First-principles data

HSE run on Ag4TiGeS6 in P1 finished: E_f = -0.55 eV/atom